Calculated properties

| formula | system | method | remark | thermodynamic threshold (T = 0 K) [eV] |
|---|---|---|---|---|
| HfClBr⁺ formation from gas-phase HfClBr2 (e⁻ + HfClBr2 → HfClBr⁺ + Br + 2e⁻) | - | CCSD(T)//ωB97X-D3(BJ) | not checked against measurements | 11.97 |
| the gas-phase ion-pair formation e⁻ + WCl5(SH) → WCl5⁺ + SH⁻ + e⁻ | - | PBE0-D3(BJ)//ωB97X-D3(BJ) | not checked against measurements | 7.80 |
| reaction SiHFI2(g) + e⁻ → SiHI2(g) + F⁻(g) | - | r2SCAN-D4//ωB97X-D3(BJ) | not checked against measurements | 2.85 |
| the gas-phase dissociative ionization e⁻ + Cu(acac)(CNMe) → Cu(CNMe)⁺ + acac + 2 e⁻ | CNMe: methyl isocyanide, acac: acetylacetonato | r2SCAN-D4//ωB97X-D3(BJ) | not checked against measurements | 10.36 |
| gas-phase dissociative electron attachment e⁻ + YEtCl2 → YEtCl⁻ + Cl | - | B2GP-PLYP-D3(BJ)//ωB97X-D3(BJ) | not checked against measurements | 4.31 |
| gas-phase dissociative ionization e⁻ + BEt2Cl → BEt2 + Cl⁺ + 2 e⁻ | - | B2GP-PLYP-D3(BJ)//ωB97X-D3(BJ) | not checked against measurements | 18.18 |
| F⁻ + SiH2Br⁺ ion-pair channel of gas-phase SiH2FBr under electron impact | - | PBE0-D3(BJ)//ωB97X-D3(BJ) | not checked against measurements | 10.91 |
| gas-phase ion-pair formation e⁻ + GaMe3(NH3) → GaMe3⁻ + NH3⁺ + e⁻ | - | CCSD(T)//ωB97X-D3(BJ) | not checked against measurements | 10.95 |